Calculated properties

AuCuSn2 (P3m1), -1% uniaxial strain along [0001]
functional: r2SCAN+D3(BJ)
N(E) within ~0.4 eV of EF: 0.314 states/eV per atom

Ti4Co5Ni (P4/mmm), +1% biaxial strain in the (110) plane
functional: r2SCAN
remark: doubtful
strain energy per atom: 2.401 meV atom⁻¹
mean biaxial stress (tension positive): 3.164 GPa

Ti4GeSi7 (C2), +3% uniaxial strain along [001]
functional: LAK
remark: doubtful: the average over energy may be far from the value at the Fermi level itself, and can even change the other way
N(E) within ~0.4 eV of EF: 0.321 states/eV per atom

KInBr2 (P-3m1)
functional: LDA
me*: 0.37 m_0

thortveitite (Sc2Si2O7)
functional: LDA
me*: 1.96 m_0

HfSn3O8 (C222), -2.25% biaxial strain in the (001) plane
functional: mBJ
remark: doubtful
harmonic mean of the directional hole effective masses: 2.843 m_0

Ba2HfZrTe6 (P-3m1), at 3 GPa
functional: PBE
N(E) within ~0.2 eV of EF: 0.387 states/eV per atom

ordered W0.5Mo0.5Se2, 2D form
functional: HSE06
VBM depth below vacuum: 5.61 eV